Task: estimate the DFT (LDA) result for GaZnInO4 (R3m, #160).
Answer: m_e* 0.20 m_e
In experiments on GaZnInO4 (amorphous), the electron mass is 0.34 m_e.

Q: What does PET-OMat-S (machine-learned potential) give for PtPd3GeSi3 (Pm, #6)?
A: The cell volume per atom is 16 A^3/atom.